Calculated properties

We ran RPBE on hcp Ru (11-21)[1-100] symmetric tilt grain boundary containing C (solute coverage of one atom per 0.84 nm²) (remark: only its sign in r2SCAN was checked against measurements) and found that its Rice-Wang change in work of separation per solute atom, solute left in its as-cleaved position (negative if embrittling) is -1.20 eV.

When a gallium monovacancy (V$_{\mathrm{Ga}}$) in IGZO (InGaZnO$_{4}$) (No. 10) (Ga and Zn ordered in rows, charge -2, spin 1/2, about Cs symmetry, nucleus: Ga with 5 O at 1.82 to 2.18 Å, 3.92 Å from the atom with the most spin, mean of 2 alike) is calculated with PBEsol on HSE06 geometries (remark: this charge is never the stable one; a lower, rearranged state exists; the state is in doubt), the C$_{Q}$(⁶⁹Ga) is -14.2 MHz and the net unpaired spin inside the atomic Voronoi polyhedron is 0.000 electrons.

We ran rev-vdW-DF2//r2SCAN+rVV10 on the reaction MoO2Cl2 → MoOCl2* + O* at a full inhibitor layer of butanal (bound by butanal → C4H7O* + ½ H2; 5.9 per nm²) on bare Mo(110) (1.54 nm² cell) (remark: not checked against measurements) and found that its reaction energy before product desorption, relative to the separated reactants is -1.13 eV.

We ran scalar-relativistic r2SCAN on the isolated neutral V–Bi diatomic system (minimum-energy electronic state among those found) and found that its HOMO energy at 1.3 Å is -4.07 eV, its HOMO energy at 1.4 Å is -3.66 eV, its HOMO energy at 1.5 Å is -4.06 eV, its HOMO energy at 1.6 Å is -4.34 eV, its HOMO energy at 1.8 Å is -3.91 eV and its HOMO energy at 2 Å is -4.67 eV.